{"compound": "Au4GaPb", "space_group": "R3", "system": "at 6 GPa", "method": "PBEsol", "change in volume [%]": -5.434}
{"compound": "2H-MoTe2", "space_group": "P63/mmc, no. 194", "method": "r2SCAN+rVV10", "electron effective mass [m_e]": 0.51}
{"compound": "ordered CdS0.75Se0.25", "space_group": "Cm, no. 8", "system": "-3% equibiaxial strain in (001)", "method": "PBE", "remark": "doubtful", "energy relative to the unstrained cell [meV/atom]": 11.13}
{"compound": "PbSnBr4", "space_group": "R-3m, no. 166", "method": "LDA", "computed band gap [eV]": 1.9}